Crystal  Case  Theory  Remark  Nearest-neighbor distance from adsorbate Ru to surface Ru [Å]  d(Ru–F) in the adsorbate [Å]
RuF on C-precovered Ru(0001) (3.9 C/nm²)  slab area 1.02 × 10⁻¹⁴ cm² per cell  rev-vdW-DF2  the search may have missed a lower arrangement of the layer  2.47  1.86